First-principles data

Within VASP (PBEsol, Makov-Payne), Sn in Al32Ga14B2N48 at +1% strain is found to have a (+/−) depth of -0.229 eV, a correlation energy U of 0.564 eV and an optical ionisation energy of 0.713 eV.
Within r2SCAN+rVV10, rhombohedral CeB2C (R-3m) is found to have a largest atomic moment of 0.57 μB, a magnetisation of 0.00 T, a size of the spin polarisation at Fermi level of 0.0 % and a lead of parallel spins over the best other order of -10 meV per magnetic atom.
−2%-strained (111)-oriented diamond with nitrogen surface termination was studied in our DFT code (r2SCAN), where its ionisation potential equals 7.40 eV and its electron affinity equals 3.01 eV.
Within r²SCAN, PdBe2 (I4/mmm) is found to have a formation energy of -0.05 eV/atom.